β-Si3N4(0001) (NH2: 6.0/nm², NH: 6.0/nm²), reaction N-H* + AlH3(NEtMe2) → N-AlH2(NEtMe2)* + H2 (first ligand exchange), lateral cell size 1.50 nm² by rev-vdW-DF2//r2SCAN+rVV10 (remark: not checked against measurements) => reactant Ead (negative for exothermic adsorption) -0.75 eV, net energy change from isolated reactants to isolated products -1.07 eV, energy of reaction ΔEr at the most favourable site studied (reactants and products both separated) -1.12 eV, E(adsorbed products before desorption) − E(separated reactants) -0.78 eV
gallium zinc oxide (amorphous, 1 Ga per 1 Zn), O atom (bonded to 1 Ga and 2 Zn; 3.12 Å from the defect) at an O vacancy (charge +2; the missing O was bonded to 2 Ga and 1 Zn; nearest metals Ga at 1.8 Å, Zn at 2.5 Å, Ga at 2.6 Å, Ga at 2.7 Å and Ga at 3.4 Å) by LAK on r2SCAN geometries (remark: such values missed their lab check; a learned potential made the glass; includes a lasting rearrangement of the glass; the sign means little, as η is near 1) => C_Q (e²qQ/h) of ¹⁷O -3.76 MHz
wurtzite AlN [P63mc], B on Al's site next to C on N's site, charge 0, C1 but nearly Cs symmetry, atom: the defect's B, with 1 C and 3 N as neighbours by RPBE at r2SCAN's lattice => Einstein frequency along the stiffest axis (all other atoms fixed) 753 1/cm
cubic nickel monoaluminide (NiAl) [Pm-3m, cubic], tensile axis [100], superimposed isotropic tension held at 2 GPa, remaining stresses relaxed, with the hydrostatically expanded crystal as the stress and strain reference by r2SCAN meta-GGA => lateral strain ε_lat normal to the plane containing the load axis and [010] at 30% longitudinal tensile strain -9.5 %, lateral strain ε_lat normal to the plane containing the load axis and [010] at 32.5% longitudinal tensile strain -9.8 %, lateral strain ε_lat normal to the plane containing the load axis and [010] at 35% longitudinal tensile strain -10.1 %, lateral strain ε_lat normal to the plane containing the load axis and [010] at 37.5% longitudinal tensile strain -10.3 %
gallium zinc oxide (amorphous, 5 Ga per 1 Zn), Zn atom (with a share of the trapped electrons; neighbours O at 2.05, 2.08 and 2.13 Å; nearest metal Ga at 2.60 Å; 1.84 Å from the defect) at an O vacancy (charge 0; the missing O was bonded to 2 Ga and 1 Zn; nearest metals Ga at 1.3 Å, Zn at 1.8 Å, Ga at 2.4 Å, Ga at 2.9 Å and Zn at 3.5 Å) by r2SCAN ΔSCF (remark: not checked against measurements; a learned potential made the glass) => Zn 2p core-level shift (CLS) from the mean Zn binding energy in the pristine film -0.17 eV
tetragonal tantalum metal (Ta) [P42/mnm, tetragonal], solute Pd atoms by RPBE on r2SCAN geometries (remark: the same calculation in r2SCAN missed its lab check) => Q_int (equilibrium, from the most stable site) 4.32 eV
amorphous HfO2 with a surface fluorine density of 6.7 nm⁻², surface Hf atom (bonded to 5 O and F, and to F of the adsorbate; 3.2 Å below the adsorbate-free surface's top heavy atom; one of 2 alike) beside reacted XeF2 (split into Xe (with no bond to the surface) and 2 × F (on Hf)), at a coverage of 0.84/nm² by r2SCAN on r2SCAN+rVV10 geometries (remark: one small patch, and a learned potential made the glass; the surface is metastable, as it has a lower form; other products may be lower) => initial-state Bader charge of Hf (no core hole) 2.70 e, QTAIM charge of Hf in the presence of the core hole, including the hole's charge 2.87 e, initial-state Hf 4f7/2 CLS range over like atoms (max − min) 0.29 eV
Co(CO) adsorbed on the CO-precovered (6.6 nm⁻²), Al/Co-terminated CoAl(110) surface, lateral cell area: 0.91 nm² by rev-vdW-DF2 (remark: this method missed its lab check on clean surfaces) => formation energy taking Co(s), CH4(g), H2O(g) and H2(g) as the reference states 2.55 eV, ΔΔE_ads vs. clean surface (positive = weaker binding) 0.61 eV
monoclinic gallia, magnesium replacing gallium complexed with indium replacing gallium, 0 charge state, spin-1/2, at Ga sites with 6 and 6 O neighbors at average distances of 2.00 and 2.00 Å respectively, near-C1 symmetry by r2SCAN on HSE06 geometries => integrated spin density summed over all Ga sites -0.02 electrons, integrated spin density summed over all In sites 0.00 electrons, integrated spin density summed over all Mg sites -0.01 electrons, integrated spin density summed over all O sites 1.02 electrons
distorted cubic TaN(100) without adsorbates, Cl atom (bonded to Ti, and to Ta of the surface; one of 4 alike) of intact adsorbed TiCl4, at a coverage of 0.65/nm² by r2SCAN ΔSCF on r2SCAN+rVV10 geometries (remark: its lab check passed, but had no case like this; the thin slab distorts; the surface is metastable, as it has a lower form; the slab is probably too thin, so it may be 0.4 eV off) => Cl 2p3/2 binding energy (referenced to the Fermi level, calibrated to one measured line) 199.44 eV
chd adsorbed on Ru(0001) precovered with 11.8 F per nm², 1.02 nm² cell, chd: 1,3-cyclohexadiene by r2SCAN+rVV10//rev-vdW-DF2 (remark: the same calculation in rev-vdW-DF2 missed its lab check on clean surfaces; includes a transfer of charge that depends on the cell, and is probably overstated; it binds differently on the clean surface) => ΔΔE_ads vs. clean surface (positive = weaker binding) 1.65 eV
diamond cubic silicon, lithium interstitial complexed with substitutional gold, μ_tot(q = +1) = 3 μB, μ_tot(q = 0) = 2 μB by r2SCAN meta-GGA (remark: the spin is unsure; a lower electronic state was found; such energies were too low in their lab check) => Eem for electron capture at q = +1 (vertical, if radiative) 0.61 eV, vertical optical transition energy for electron ionization at q = 0 0.75 eV, vertical excitation energy from the VBM to the defect level, initial charge state +1 0.16 eV
a-InGaZnO4 terminated by OH at an areal density of 6.9 nm⁻², band of the Mo-O stretch of O bonded to Mo (the lower in wavenumber of 2 such; one mode per cell) at the reacting site after the step O-H* + O-MoO2Cl* → (O)2MoO2* + HCl (earlier: MoO2Cl2 binds at O-H and loses Cl as HCl), A_cell = 1.2 nm² by DFT (PBEsol) (remark: not checked against measurements; one small patch, and a learned potential made the glass; the product may have lower forms; rough, from few k-points) => IIR per cell (in-plane, x + y) 240 km/mol
zinc-blende gallium(III) arsenide [F-43m, cubic], tin replacing arsenic, defect conc. 1E20/cm3, q = +1, 2 unpaired e⁻, excl. free-carrier scattering by HSE06 (partly with r2SCAN force constants) + T-matrix and Boltzmann transport (remark: the same calculation in r2SCAN missed its lab check on dopants that give free carriers; the defect's scattering is probably a little low; leaves out scattering by the defect's spin or reorientation; rough, as its electronic state depends on the k-points) => phonon thermal conductivity kph at 300 K for a Casimir length of 20 nm 5.44 W m⁻¹ K⁻¹, phonon thermal conductivity kph at 300 K for a Casimir length of 100 nm 10.2 W m⁻¹ K⁻¹, phonon thermal conductivity kph at 300 K for a Casimir length of 1000 nm 17.4 W m⁻¹ K⁻¹
hexagonal lanthanum(III) oxide, carbon replacing oxygen, total spin moment of 1 μB in the +3 charge state and 2 μB in the +2 charge state, with a metastable structure in the +2 charge state by HISS (remark: one charge is never the lowest (negative U); a lower electronic state was found; the carrier changes its orbital on the way; from an extrapolated curve; such barriers missed their lab check, and real ones can be far lower) => classical barrier to electron trapping by the defect in charge state +3, from configuration-coordinate curves 0.00 eV
quartz (silicon dioxide) [P3221, trigonal], potassium interstitial complexed with zirconium replacing silicon, charge 0, spin 1/2, about C1 symmetry, nucleus: O with 1 Si at 1.58 Å, 1 Zr at 2.02 Å and 1 K at 2.58 Å, 2.02 Å from the atom with the most spin by HSE06 hybrid DFT (remark: this charge is never the stable one) => smallest-magnitude principal value of the ¹⁷O hyperfine tensor -4.16 MHz, intermediate-magnitude principal value of the ¹⁷O hyperfine tensor -5.83 MHz, principal component of A(¹⁷O) with the largest absolute value -11.2 MHz, core-polarization contribution to the ¹⁷O isotropic hyperfine coupling constant 0.74 MHz
B1 magnesia, gallium replacing magnesium, μ_tot(q = +1) = 0 μB, μ_tot(q = 0) = 1 μB by HSE06 hybrid DFT (remark: one charge is never the lowest (negative U); such values missed their lab check) => relaxation energy in charge state +1, from the equilibrium geometry of charge state 0 1.82 eV, Huang-Rhys parameter for charge state +1, from the relaxed geometry of charge state 0 24, effective phonon frequency ħΩ for charge state +1 in the +1/0 configuration coordinate diagram 71 meV, effective phonon frequency ħΩ for charge state 0 in the +1/0 configuration coordinate diagram 64 meV, emission bandwidth at 0 K for hole capture by a center of charge 0 0.85 eV
cubic metallic rhodium (Rh) [Fm-3m, cubic], Ru solute atom at the (111) surface, unreconstructed vicinal (332) surface, close-packed B-type steps (triangular microfacet), terrace width 12.3 Å, Ru adatom in an fcc hollow site on the terrace, one per 8.0 Å of step length by DFT (PBEsol) (remark: not checked against measurements; on a coarse k-mesh) => energy above the most favorable adatom position on the terrace 0.15 eV
amorphous phase of In-Ga-Zn-O with 1:1:2 cation stoichiometry, 36 Zn atoms, defect-free quenched configuration #8 by r2SCAN meta-GGA (remark: such values missed their lab check; a learned potential made the glass) => average magnitude of the ⁶⁷Zn quadrupole coupling constant C_Q over all Zn atoms 21.8 MHz, mean absolute value of C_Q (e²qQ/h) for ⁶⁷Zn in the 29 ZnO4 polyhedra 21.6 MHz, mean absolute value of C_Q (e²qQ/h) for ⁶⁷Zn in the 7 ZnO5 polyhedra 22.5 MHz
indium zinc oxide (amorphous, 1 In per 3 Zn), O atom (bonded to 3 In and 1 Zn; 2.89 Å from the defect) at an O vacancy (charge +2; the missing O was bonded to 2 In and 2 Zn; nearest metals Zn at 2.3 Å, Zn at 2.4 Å, In at 2.5 Å, In at 2.6 Å and Zn at 2.9 Å) by r2SCAN meta-GGA (remark: such values missed their lab check; a learned potential made the glass) => C_Q (e²qQ/h) of ¹⁷O 3.27 MHz, EFG asymmetry parameter η 0.18
Ir(hfac)(CO)2 adsorbed on Ir(111) precovered with 7.4 Si per nm², 1.61 nm² cell, hfac: hexafluoroacetylacetonate by RPBE//rev-vdW-DF2 (remark: the same calculation in rev-vdW-DF2 missed its lab check on clean surfaces; the surface itself rearranges) => adsorption energy E_ads (negative = bound) -1.25 eV, ΔΔE_ads vs. clean surface (positive = weaker binding) -1.18 eV
CH2 on Mo(110) with 1.8 preadsorbed CH2CHCHCH2 per nm², lateral cell area: 1.12 nm² by rev-vdW-DF2 (remark: this method missed its lab check on clean surfaces; the layer has a lower arrangement that the search missed) => E_f (vs. CH4(g), H2(g)) 0.25 eV, ΔΔE_ads vs. clean surface (positive = weaker binding) 0.00 eV
amorphous In-Zn oxide (In:Zn = 1:1), Zn atom (bonded to 4 O at 1.85 to 2.05 Å), defect-free, quenched sample 6 by HSE06 on r2SCAN geometries (remark: such values missed their lab check; a learned potential made the glass) => ⁶⁷Zn quadrupolar coupling constant C_Q -27.7 MHz
hexagonal silicon carbide (SiC) [P63mc, hexagonal], Mg substituting for Si at the 90° Si-core basal Shockley partial, 4H polytype, Burgers vector 1/3⟨1-100⟩, line along ⟨11-20⟩, glide plane (0001), core structure: glide set, with the single-period reconstruction, one defect per 12.3 Å of line by r2SCAN meta-GGA => dNN(Mg) at the dislocation core, q = 0 2.01 Å, q_Löwdin(Mg) at the dislocation core, defect charge q = 0 1.57 e, distance r from the core center, most stable site, charge state 0 1.2 Å, ΔV/V (Voronoi) of its most favorable site in the clean core (q = 0) 10.5 %
AlH(CH3) adsorbed on Al/Sc-terminated Al3Sc(111) precovered with 2.5 acac per nm², 2.03 nm² cell, acac: acetylacetonate by rev-vdW-DF2 => shortest adsorbate-surface Al-Al bond length 2.76 Å, shortest adsorbate-to-substrate Al–Sc bond distance 2.94 Å, shortest adsorbate-to-substrate H–Sc bond distance 2.07 Å, intra-adsorbate Al–C bond length 1.98 Å, intra-adsorbate C–H bond length 1.10 Å, intra-adsorbate Al–H bond length 1.69 Å
amorphous phase of In-Ga-Zn-O with 3:2:1 cation stoichiometry, O atom (bonded to 3 In at 2.04 to 2.14 Å), defect-free quenched configuration #8 by HSE06 on r2SCAN geometries (remark: such values missed their lab check; a learned potential made the glass) => C_Q (e²qQ/h) of ¹⁷O 5.16 MHz
zircon-type hafnium orthosilicate, oxygen vacancy complexed with fluorine replacing oxygen, charge -2, spin 1/2, about Cs symmetry, nucleus: Si with 2 O at 1.75 Å and 1 Hf at 2.51 Å, 2.51 Å from the atom with the most spin by PBEsol on HSE06 geometries (remark: the isotropic part lacks core polarization) => ²⁹Si isotropic hyperfine coupling constant 52.6 MHz, ²⁹Si anisotropic hyperfine parameter b (with A∥ = a + 2b) -17.9 MHz
tetragonal AlGaSb2 [P-4m2, tetragonal], nickel replacing aluminum, alloy with an ordered atomic arrangement by r2SCAN+rVV10 with HSE06 band edges (remark: a charge may not be stable; this method missed its lab check) => lowest stable defect charge state -2 e
the reaction Al(CH3)(Cp)* → Al(Cp)* + CH3* on Al/Cu-terminated η2-CuAl(001) (axes b < c < a) by r2SCAN+rVV10//rev-vdW-DF2 (remark: the same calculation in rev-vdW-DF2 missed its lab check) => Ea from the adsorbed reactant 0.31 eV
amorphous phase of In-Ga-Zn-O with 5:1:6 cation stoichiometry, O atom (bonded to 1 In and 3 Zn at 1.96 to 2.16 Å), defect-free quenched configuration #7 by r2SCAN meta-GGA (remark: such values missed their lab check; a learned potential made the glass) => C_Q (e²qQ/h) of ¹⁷O -2.30 MHz, EFG asymmetry parameter η 0.74
wurtzite gallium(III) nitride [P63mc, hexagonal], oxygen replacing nitrogen complexed with manganese replacing gallium, charge 0, spin 5/2, about Cs symmetry, nucleus: Ga with 4 N at 1.90 to 1.96 Å, 3.2 Å from the atom with the most spin by r2SCAN on HSE06 geometries (remark: the isotropic part lacks core polarization; in a test radical the isotropic part was over 25% off the all-electron value) => ⁶⁹Ga isotropic hyperfine coupling 10.5 MHz, dipolar hyperfine coupling T(⁶⁹Ga) (A∥ = A_iso + 2T) 0.71 MHz
proton-transfer transition state of the gas-phase ligand exchange Ti(CH3)Cl3 + (CH3)2NNH2 → Ti(CH3N(CH3)NH)Cl3 + CH4, S = 0 pathway by ωB97X-D3(BJ) => absolute value of the imaginary frequency 1388 1/cm, r_Ti–H (extra reactant–reactant bond) 1.99 Å, bond order (Mayer) of the additional Ti···H bonding interaction between the reactants 0.17, sum of Hirshfeld charges on the atoms of the first reactant -0.35 e